r2SCANh run on CCaCsFO3 (P-6m2, No. 187) finished: theoretical E_gap = 5.82 eV
AM05 run on CdMg3O4 (P-6m2, No. 187) finished: theoretical E_gap = 1.71 eV
HSEsol run on Au2Br6LaRb (R3, No. 146), at the lattice parameters of RbLaIn2Br6 finished: theoretical E_gap = 2.95 eV
DFT-HSE06 run on Ba3La (Pmm2, No. 25), at the lattice parameters of Ba3Sr finished: theoretical E_gap = 0.00 eV
DFT-PBEsol run on CMo2Si2Sr (P4/mmm, No. 123), strained +2.4% in shear between [100] and [001] finished: theoretical E_gap = 0.00 eV
DSH run on AgP2 (silver diphosphide) (P2_1/c, No. 14), biaxially strained by +1% in the (100) plane finished: theoretical E_gap = 1.28 eV
DFT-HSE06 run on NbMo2W (Ama2) finished: theoretical E_gap = 0.00 eV
B3PW91 run on AlGa4Sb5 (Imm2, No. 44), strained +4.5% in shear between [001] and [010] finished: theoretical E_gap = 0.92 eV; vs experiment: Al0.2Ga0.8Sb (alloy, F-43m): band gap = 0.94 eV (300 K, cast ingot, p-type 8.6e17 to 2.8e18 cm-3, optical)
r2SCAN+D4 run on As3Ga2In2P (R3m, No. 160) finished: theoretical E_gap = 0.26 eV
DFT-HSE06 run on H2LaO2Y (P-4m2, No. 115), superlattice, 2/2 stacking finished: theoretical E_gap = 4.41 eV
r2SCAN+D3(BJ) run on PdZn2Zr (Imm2, No. 44) finished: theoretical E_gap = 0.00 eV
AM05 run on C4CrNb3 (Pm-3m, No. 221), biaxially strained by -1% in the (001) plane finished: theoretical E_gap = 0.00 eV